Sc2Ga3 (Immm) ((100)-plane biaxial strain: +0.5%) was studied in PET-OMAD-S (machine-learned potential), where its average volume per atom equals 18.4 Å3/atom.
delafossite ScCuO2 (R-3m) ((0001)-plane biaxial strain: +3%) was studied in r2SCAN-L, where its elastic strain energy equals 14.19 meV/atom and its mean in-plane normal stress in the tension-positive convention equals 6.447 GPa.
CeIr3B (Pm-3m) was studied in SevenNet-l3i5 (machine-learned potential), where its bulk modulus equals 198 GPa.
Within mBEEF, TiTaFeCo (F-43m) ((001)-plane biaxial strain: -3%) (remark: doubtful) is found to have an average volume per atom of 13.1 Å3/atom.
Within DFT-r2SCAN, NiAgPd2In2 (P3m1) is found to have an electronic density of states near the Fermi level (within about 0.2 eV) of 0.422 states/eV per atom.
Ba2CoCuN (P4/mmm) was studied in BEEF-vdW, where its average volume per atom equals 23.7 Å3/atom.
Within BEEF-vdW, ZrNiSi2 (Pmn21) is found to have a calculated band gap of 0.00 eV.
Within rev-vdW-DF2, PdGa2F8 (C2/m) (at 1 GPa) is found to have a calculated smallest valence-to-conduction band gap at the same k-point of 0.387 eV.
In experiments on unstrained Se (trigonal, P3121), the hole mass is 1.4 m_e (density-of-states). t-Se (ε = +4.5% along [11-20], all other strain components zero) was studied in vdW-DF2 (remark: doubtful), where its hole effective mass mh* harmonically averaged over directions equals 0.434 m_0.
VMnCoPt (Pmmm) was studied in BLYP (remark: doubtful), where its formation energy from the elements equals -0.33 eV/atom.
Within r2SCAN+D3(BJ), C8H18N2O4 (C2/m) is found to have a conduction-band effective mass of 2.13 m_0.
Within SevenNet-0 (machine-learned potential), Ag7Ga2 (P-3m1) (under uniaxial strain of +1% in the [0001] direction) is found to have an elastic strain energy of 0.319 meV/atom and a tension-positive uniaxial stress of 0.556 GPa.
Ga2Al2PAs3 (P3m1) (+2% uniaxial strain along [0001], other dimensions held) was studied in LC-ωPBE, where its calculated band gap equals 6.10 eV.
Within DFT-HSE06, Zr2AgNi3In2 (P-4m2) is found to have a calculated band gap of 0.00 eV.
In2O (R-3m) was studied in TASK, where its electronic density of states near the Fermi level (within about 0.2 eV) equals 0.171 states/eV per atom.
Na2BeGeAs2 (P3m1) was studied in AK13, where its calculated smallest valence-to-conduction band gap at the same k-point equals 2.430 eV.
Within r2SCAN+D3(BJ)+SOC, RbScS2 (P6_3/mmc) (lattice parameters set to CsScS2 values) is found to have a hole effective mass mh* harmonically averaged over directions of 0.638 m_0.
Within DFT-r2SCAN, Rb2K2CdBi2 (R-3m) ((10-10)-plane biaxial strain: +2%) is found to have a conduction-band effective mass of 0.20 m_0.
Within TM, C14H14N4O6 (P-1) (at 1.5 GPa) is found to have a calculated smallest valence-to-conduction band gap at the same k-point of 2.029 eV.
Within DFT (LDA), UFe2Si2 (I4/mmm) ((001)-plane biaxial strain: +2.25%) is found to have a magnetization M of 0.00 Bohr magnetons per atom.
When unstrained HgGa2Se4 (defect chalcopyrite, I-4) is measured, a = 5.715, c = 10.78 Å (298 K) and the density is 6.18 g/cm³. defect chalcopyrite HgGa2Se4 (under uniaxial strain of +2% in the [001] direction) was studied in DFT-r2SCAN, where its lattice parameter along the a axis equals 5.765 angstrom, its unit cell dimension c equals 11.06 angstrom, its crystallographic density Dx equals 5.923 g/cm³, its average nearest-neighbor distance ⟨dNN⟩ equals 2.462 angstrom, its minimum distance from Hg to its nearest neighbors equals 2.675 angstrom and its longest Hg–neighbour distance in the first coordination sphere equals 2.675 angstrom.
Within DFT-PBEsol, TiNbCo4Ag2 (P-4m2) is found to have an electronic density of states near the Fermi level (within about 0.2 eV) of 0.626 states/eV per atom, a spin polarisation in the vicinity of the Fermi level of -58.75 % and a largest local magnetic moment (spin contribution) of 0.332 μ_B.
MnPtGe (P63/mmc) was studied in DFT-r2SCAN, where its formation energy from the elements equals -0.45 eV/atom.
Within DFT-PBEsol, Fe2Pt2Ni5 (C2/m) is found to have a magnetization M of 1.05 Bohr magnetons per atom.
SrMg2Ir4Si4 (I-42m) was studied in DFT (LDA) (remark: doubtful: it includes the strain energy of another functional's geometry), where its formation energy from the elements equals -0.71 eV/atom.
TaNi7 (Fm-3m) (under uniaxial strain of -3% in the [110] direction) was studied in DFT-PBEsol (remark: doubtful), where its spin polarisation in the vicinity of the Fermi level equals -15.15 % and its largest local magnetic moment (spin contribution) equals 0.205 μ_B.
Within rev-vdW-DF2, RbHg2ScTe4 (I222) (strained +2.25% in shear between [010] and [100]) is found to have a conduction-band effective mass of 0.44 m_0.
Within rev-vdW-DF2, Hf3TiS8 (R-3m) is found to have a conduction-band effective mass of 0.55 m_0.
Within DFT-HSE06, In2PAs (P-6m2) (remark: doubtful: it includes the strain energy of another functional's geometry) is found to have an E − E(P-3m1 order, 12% unlike pairs) of 2.592 meV/atom.
Within PET-OMat-S (machine-learned potential), InGe2Te3 (Immm) (-1.5% biaxial strain in the (001) plane) is found to have an elastic strain energy of 3.663 meV/atom and a mean in-plane normal stress in the tension-positive convention of -1.385 GPa.
AgAlTiSe4 (I-4) (lattice parameters set to AgAlSnSe4 values) was studied in DFT-HSE06, where its calculated band gap equals 2.03 eV.
Within DFT-HSE06, Zn3Al2S5Se (R3) ((0001)-plane biaxial strain: +2%) is found to have an average volume per atom of 22.1 Å3/atom.